Simulation summary

Calculations on FO$_2$RbSe in #11 ((001) plane strained biaxially by +1.6%) with HSE06 yield a longest distance from F to its first shell of neighbours of 1.862 Å and a strain normal to the (001) plane of -0.835 %.
With r²SCAN, we obtain for GeSi6C in Amm2 a lattice constant a of 3.667 Å, a lattice constant b of 7.397 Å, a lattice constant c of 10.43 Å, a density of 2.972 g/cm³, a mean distance to the nearest neighbour of 2.147 Å and a shortest distance from Ge to its first shell of neighbours of 2.294 Å.
Calculations on Ta3VCo2 in Fmm2 (+1.5% uniaxial strain along [001]) with r²SCAN yield a longest distance from Co to its first shell of neighbours of 2.593 Å and a mean transverse strain of -0.583 %.
Calculations on CeIn$_2$ in #65 with PBEsol (remark: doubtful) yield a density of states within about 0.4 eV of the Fermi level of 2.771 states/eV per atom.
Calculations on HfMn$_4$Sc$_5$ in #123 with r²SCAN+rVV10 yield a density of states within about 0.2 eV of the Fermi level of 1.173 states/eV per atom, a spin polarisation near the Fermi level of -31.37 % and a largest spin moment on one atom of 3.948 μB.
With HSE06, we obtain for AgLi$_3$Lu$_4$S$_8$ in #164 a calculated band gap of 2.53 eV.
With PBEsol, we obtain for F$_6$GeNaRb in #149 a static dielectric constant of 5.1.
Calculations on CsAlS2 in R-3m with PBEsol yield a volume of 22.6 Å³/atom.
Calculations on Ca4AsSe2Cl in I4/mmm with PBEsol yield an elastic constant C33 of 83.73 GPa, an elastic constant C44 of 23.90 GPa, a Poisson's ratio (Hill average) of 0.228, a longitudinal speed of sound in a polycrystal of 4.978 km/s, a transverse speed of sound in a polycrystal of 2.957 km/s and an elastic Debye temperature of 332.1 K.
Calculations on Sr2V3O8 in C2/m with LDA yield a density of states within about 0.4 eV of the Fermi level of 0.459 states/eV per atom, a spin polarisation near the Fermi level of 94.32 % and a largest spin moment on one atom of 0.998 μB.
Calculations on RbScTe2 in R-3m with HSE12 yield a calculated band gap of 1.89 eV.
Calculations on MgNi$_2$Zr in #123 (P4/mmm chemical order, 33% hetero-pairs) with PBEsol (remark: doubtful) yield an energy relative to the Fm-3m order of 35.41 meV/atom.